DFT results

* ZnP2N4 [R-3], (10-11) surface, ending in ZnN3 over PN: r²SCAN position of filled surface states above the valence band edge 0.93 eV, empty surface state depth below EC 1.88 eV, direction-averaged surface stress (tensile positive) -1.1 N/m
* F4 H1 K1 O1 Te1 (001) [P2₁, No. 4], O termination above HF: r²SCAN position of filled surface states above the valence band edge 0.14 eV, direction-averaged surface stress (tensile positive) 0.0 N/m
* Cu1 Nd3 S7 Sn1 (101̄0) [P6₃, No. 173], half a plane of Cu termination above S: r²SCAN (remark: 4f levels left out) position of filled surface states above the valence band edge 0.34 eV, direction-averaged surface stress (tensile positive) -0.2 N/m
* K2CrO4 [Pnma], (010) surface, ending in O over K2CrO2: r²SCAN position of filled surface states above the valence band edge 0.26 eV, direction-averaged surface stress (tensile positive) 0.0 N/m
* C12H22CaO14 [C2], (101) surface, ending in H (out of HO2) over O, H, 2 H, 2 O (out of HO2) and H: r2SCAN+rVV10 position of filled surface states above the valence band edge 0.72 eV, empty surface state depth below EC 0.18 eV, direction-averaged surface stress (tensile positive) 0.2 N/m
* Nd2HgO4 [C2/m], (311) surface, ending in 0.5 O (out of NdO) over half a plane of Hg, O, NdO0.5 (out of NdO) and NdO: r²SCAN (remark: 4f levels left out) position of filled surface states above the valence band edge 0.40 eV, direction-averaged surface stress (tensile positive) 0.8 N/m
* F1 Fe1 O3 Se1 (010) [P2₁/c, No. 14], F (out of O₂F) termination above half a plane of Fe, Se, O, O₂F, 2 O (out of O₂F) and O: r2SCAN+U position of filled surface states above the valence band edge 0.26 eV, direction-averaged surface stress (tensile positive) -0.4 N/m
* antimony phosphate (SbPO₄) [P2₁/m, No. 11], (101) face, O termination above O and P: r2SCAN+rVV10 position of filled surface states above the valence band edge 0.65 eV, empty surface state depth below EC 0.89 eV, direction-averaged surface stress (tensile positive) -0.4 N/m
* Bi4 Mg1 O8 (010) [P1̄, No. 2], half a plane of Bi termination above O: r²SCAN position of filled surface states above the valence band edge 0.11 eV, empty surface state depth below EC 0.30 eV, direction-averaged surface stress (tensile positive) 1.0 N/m
* Al4 Ba3 O9 (100) [P1̄, No. 2], BaO termination above Ba: r²SCAN position of filled surface states above the valence band edge 0.23 eV, empty surface state depth below EC 0.46 eV, direction-averaged surface stress (tensile positive) 0.4 N/m
* Al1 Ba2 La1 Te5 (010) [Cmc2₁, No. 36], LaTe termination above Te: r2SCAN+rVV10 position of filled surface states above the valence band edge 0.30 eV, direction-averaged surface stress (tensile positive) 0.4 N/m
* As1 Li1 Mg1 O4 (010) [Pnma, No. 62], half a plane of Li termination above O: r²SCAN position of filled surface states above the valence band edge 0.67 eV, direction-averaged surface stress (tensile positive) -0.1 N/m
* Ag1 O2 Yb1 (011̄5) [R3̄m, No. 166], half a plane of Ag termination above O: r²SCAN position of filled surface states above the valence band edge 0.14 eV, direction-averaged surface stress (tensile positive) 0.6 N/m
* C₁₀H₈N₁₄Zn (11̄0) [P1̄, No. 2], N termination above half a plane of H, N (out of CN), CH (out of ZnC₂H₂N₃), N, 2 C (out of C₂N), N, N (out of C₂N), C, H, ZnCHN₃ (out of ZnC₂H₂N₃), H, N, C (out of CN), half a plane of H, HN₄, C, C and CH: r2SCAN+rVV10 position of filled surface states above the valence band edge 0.21 eV, direction-averaged surface stress (tensile positive) 0.0 N/m
* yttrium scandate (YScO₃) [Pnma, No. 62], (100) face, 2 O termination above YO: r²SCAN position of filled surface states above the valence band edge 0.28 eV, empty surface state depth below EC 0.84 eV, direction-averaged surface stress (tensile positive) 0.7 N/m
* BaSr3O4 [Cmmm], (201) surface, ending in BaSr3O4 over BaSr3O4: r²SCAN position of filled surface states above the valence band edge 0.14 eV, empty surface state depth below EC 0.24 eV, direction-averaged surface stress (tensile positive) 1.7 N/m
* double perovskite Ca₂CoTeO₆ (112̄), 0.5 O (out of 2 O) termination above half a plane of CoTe, 1.5 O (out of 2 O) and O: r2SCAN+U position of filled surface states above the valence band edge 0.45 eV, empty surface state depth below EC 1.34 eV, direction-averaged surface stress (tensile positive) 0.9 N/m
* Bi2Ti4O11 [C2/m], (40-3) surface, ending in O over O and O: r²SCAN position of filled surface states above the valence band edge 0.35 eV, direction-averaged surface stress (tensile positive) 2.0 N/m
* NiSeO3 [Pnma], (100) surface, ending in 2 O over O: r2SCAN+U position of filled surface states above the valence band edge 0.60 eV, empty surface state depth below EC 0.10 eV, direction-averaged surface stress (tensile positive) 1.6 N/m
* Pb3O(OH)2I2 [C2/m], (100) surface, ending in I over Pb: r²SCAN position of filled surface states above the valence band edge 0.15 eV, direction-averaged surface stress (tensile positive) 0.4 N/m
* Mn1 Ni1 O8 Se2 (101̄2) [P3̄m1, No. 164], O termination above 2 O: r2SCAN+U position of filled surface states above the valence band edge 0.67 eV, empty surface state depth below EC 0.15 eV, direction-averaged surface stress (tensile positive) 1.1 N/m
* strontium peroxide (SrO₂) [C2/c, No. 15], (101̄) face, O termination above Sr: r²SCAN position of filled surface states above the valence band edge 0.14 eV, direction-averaged surface stress (tensile positive) 1.2 N/m
* Al4TiO8 [C2/m], (20-1) surface, ending in O over Al: r²SCAN position of filled surface states above the valence band edge 0.85 eV, direction-averaged surface stress (tensile positive) 1.5 N/m
* Ca1 Cr1 F5 (001) [C2/c, No. 15], half a plane of CaF termination above F: r2SCAN+U position of filled surface states above the valence band edge 0.40 eV, empty surface state depth below EC 0.74 eV, direction-averaged surface stress (tensile positive) 0.1 N/m